Computed values

Within DFT-r2SCAN, 4H-SiC (P63mc) with Mg on 6.25% of the C sites (3.0×10²¹ cm⁻³) (periodic array of neutral dopants, site beside 4 Si (quasi-cubic), at the undoped r2SCAN lattice, site symmetry 1, no spin-orbit coupling) (remark: not checked against measurements) is found to have a calculated Eg (undoped host) of 2.605 eV.
the reaction Al(CH3)3* → Al(CH3)2* + CH3* on Al/Sc-terminated Al3Sc(111) precovered with 8.6 CH3 per nm² (1.16 nm² cell) was studied in r²SCAN+rVV10//rev-vdW-DF2 (remark: the same calculation in rev-vdW-DF2 missed its lab check on clean surfaces' barriers; the barrier may be too high, as the path starts above the reactants' lowest state), where its intrinsic activation energy of the surface step, from the adsorbed reactant equals 1.96 eV, its reverse barrier height, Eb,rev, from products at infinite separation on the surface equals 0.92 eV and its energy of the activated complex relative to the reactant in the gas phase equals 1.32 eV.
Within rev-vdW-DF2, the reaction Ni(CH2CHCH2)(Cp)* → Ni(Cp)* + CH2CHCH2* on Ni-terminated δ-Ni2Si(100) (axes b < a < c) precovered with 2.9 N(CH3)2 per nm² (slab cell with a surface area of 1.05 nm²) (remark: this method missed its lab check on clean surfaces' barriers; the layer rearranges into a higher form than its reference, and a lower one may exist; an adsorbate's ring lies on the surface, and has nearly left its metal; the surface itself rearranges) is found to have an intrinsic activation energy of the surface step, from the adsorbed reactant of 0.76 eV.
Within r²SCAN+rVV10, an O atom (in C6O5W; bonded to C, and to Al of the surface; O-C 1.28 Å, O-surface Al 1.90 Å) of reacted W(CO)6 (split into C6O5W (on Al and N) and O (on Al)) on pristine AlN(10-10) (θ = 1.08 nm⁻²) (remark: other products may be lower) is found to have a height above the topmost non-hydrogen atom of the adsorbate-free surface of 1.5 Å.
nitrogen substituting for oxygen together with added fluorine near the amorphous HfO2/amorphous In2O3 interface (2.3 Å into the a-In2O3 from interface 1) was studied in HISS (remark: one site in one model; includes a wider rearrangement of the stack; an unsure charge correction; its depth differs with its charge; not checked against measurements), where its reaction energy of passivation with F2 as the atomic reservoir, EF at midgap of amorphous In2O3 (negative if exothermic) equals -3.52 eV and its energy change on passivation from HF, evolving 1/2 H2, with the Fermi level at midgap of amorphous In2O3 (exothermic < 0) equals -0.47 eV.
A Zn atom (bonded to 5 O; to 4 O without the defect; 3.09 Å from the defect) at an O vacancy with one H 2.8 Å away (charge -1; as H on metal; the missing O was bonded to 3 Ga; the metals nearest to the vacant site are Ga at 1.5 Å, Ga at 1.6 Å, Ga at 2.3 Å, Ga at 2.9 Å and Ga at 3.1 Å) in gallium zinc oxide (amorphous, 5 Ga per 1 Zn) was studied in DFT-r2SCAN (remark: not checked against measurements; a learned potential made the glass; metals trap two of the electrons; without the cell's charged background, about 0.2 eV higher per unit of positive charge; with the core hole its sign may differ), where its initial-state chemical shift of the Zn 1s binding energy from its mean in the defect-free film equals 0.01 eV and its ΔEB(Zn 1s, initial state) with respect to the same site in the defect-free cell equals -0.03 eV.
Within DFT-HSE06, Cr_Hf in HZO (Pc) (polar orthorhombic phase, Hf and Zr in alternate (001) planes, charge +1, spin 1/2, about C1 symmetry, nucleus: Zr with 7 O at 2.03 to 2.30 Å, 3.33 Å from the atom with the most spin) (remark: not checked against measurements; may be spin-contaminated) is found to have a quadrupolar coupling constant of ⁹¹Zr of -31.6 MHz and a η_EFG of 0.73.
an O dangling bond (backed by one Si) with added H near the interface of amorphous SiO2 on monolayer MoS2 (3.4 Å into the a-SiO2 from interface 2) was studied in HISS (remark: one site in one model; a lower structure may be missing; the same calculation in HSE06 missed its lab check), where its passivation reaction energy (exothermic negative), exchanging atoms with H2 gas molecules, Fermi level at mid-gap of monolayer MoS2 equals -3.21 eV.
Zr_La–V_O in hexagonal lanthanum oxide (P-3m1) (charge 0, spin 1/2, on the O site with 4 La at a mean 2.39 Å, about Cs symmetry, nucleus: La with 6 O at 2.37 to 2.78 Å, 3.51 Å from the atom with the most spin, mean of 2 alike) was studied in DD-PBE0 on HSE06 geometries (remark: this charge is never the stable one), where its spin-up minus spin-down electron count in the atom's Voronoi cell equals 0.118 electrons.
Within DFT-r2SCAN, Fe-on-Ga substitution at the As-core perfect 60° dislocation of gallium arsenide (F-43m) (Burgers vector 1/2⟨110⟩, line along ⟨110⟩, glide plane (111), core structure: glide set, with a 5/7 ring and a single period, one defect per 16.0 Å of line) is found to have a distance between Fe and its closest neighboring atom at the core, charge -1 of 2.47 Å, a Loewdin partial charge of the iron atom at the dislocation core, for overall defect charge -1 of 0.99 e, a Hirshfeld magnetic moment of Fe at the dislocation core in charge state -1 of 3.44 μ_B, a core-centre distance of the minimum-energy site, charge -1 of 3.8 Å and an excess Voronoi volume of its most stable site in the clean dislocation core, for charge state -1 of 10.9 %.
Within r²SCAN+rVV10, the V(110)/wz-GaN(0001)/V(110) heterostructure under short-circuit conditions (8 cation planes thick, bcc V strained to fit the film, single domain, planes counted from the interface that the polarization points away from) (remark: not checked against measurements; an interface reacted) is found to have a DOS(EF) of cation plane 1 of 0.075 per eV per cation, a DOS(EF) of cation plane 2 of 0.0053 per eV per cation, a DOS(EF) of cation plane 3 of 0.00081 per eV per cation, a DOS(EF) of cation plane 4 of 0.00030 per eV per cation, a DOS(EF) of cation plane 5 of 0.00088 per eV per cation and a DOS(EF) of cation plane 6 of 0.0065 per eV per cation.
Within r²SCAN on r²SCAN+rVV10 geometries, one Kr atom in amorphous-phase Ta2O5 (site of lowest insertion energy in one supercell, nearest atom of the unperturbed glass 2.49 Å from its center, tightest contact Kr–O 2.79 Å) (remark: not checked against measurements; a learned potential made the glass) is found to have an insertion energy (from the gas phase, negative when bound) of 0.90 eV.
C_i in carbon (Fd-3m) (total spin moment of 1 μB in the -1 charge state and 0 μB in the -2 charge state, with a metastable structure in the -2 charge state) was studied in DFT-r2SCAN (remark: one charge would lose its carrier to a band; this method missed its lab check), where its (2−/1−) defect level above the top of the valence band equals 4.73 eV and its (2−/1−) defect level below the bottom of the conduction band equals -0.37 eV.
a Si vacancy near the interface of HfO2/SiO2 on Si(001) (4.4 Å into the Si from interface 1, the upper (001) face of Si against SiO2, at a site bonded to 4 Si) was studied in DFT-r2SCAN (remark: one site in one model; a nearby site is lower; a lower state of another sort isn't counted; a broken-symmetry spin state; the same calculation in HSE06 missed its lab check), where its (0/-1) charge transition level above the Si VBM equals 0.25 eV.
Within r²SCAN ΔSCF on r²SCAN+rVV10 geometries, a Zr atom (bonded to 4 Cl, and to 3 N of the surface) of intact adsorbed ZrCl4 on NH-terminated TiN(111) (1 ML of NH on the sites of the next N layer) (θ = 1.08 nm⁻²) (remark: not checked against measurements; an idealized termination; less sure for a transition metal in a compound) is found to have a XPS chemical shift of Zr 3d5/2 vs. Zr bonded to 4 Cl in ZrCl4(g) (adsorbate-free surface work function added) of -5.40 eV, a Zr 3d5/2 binding-energy shift excluding final-state relaxation, with the pre-adsorption surface work function added (reference: Zr bonded to 4 Cl in gas-phase ZrCl4) of -2.83 eV and a final-state (FS) term of the Zr 3d5/2 CLS (ref. Zr bound to 4 Cl in ZrCl4 gas, adsorbate-free surface WF added) of -2.57 eV.
Within harmonic transition-state theory on r²SCAN+rVV10//rev-vdW-DF2, the reaction Rh(CH3C(O)CHC(CH2)O)(acac)2* → Rh(acac)2* + CH3C(O)CHC(CH2)O* on Rh(111) precovered with 23.5 B per nm² (1.57 nm² cell, acac: acetylacetonate) (remark: the same calculation in rev-vdW-DF2 missed its lab check on clean surfaces' barriers; the surface itself rearranges; the layer rearranges into a higher form than its reference, and a lower one may exist; the layer has a lower arrangement that the search missed; the energy of spin polarization is rev-vdW-DF2's; counts from the reactant's rearranged layer; the search may have missed a lower arrangement of the layer; the slab's lower magnetic state isn't used) is found to have a log10 of the backward rate constant in site⁻¹ s⁻¹ at 300 °C and unit coverages of -13.9.